Calculated properties

gas-phase DI channel e⁻ + InCl2(PH3) → 2e⁻ + InCl(PH3)⁺ + Cl
functional: CCSD(T)//ωB97X-D3(BJ)
remark: not checked against measurements
thermodynamic threshold (T = 0 K): 10.40 eV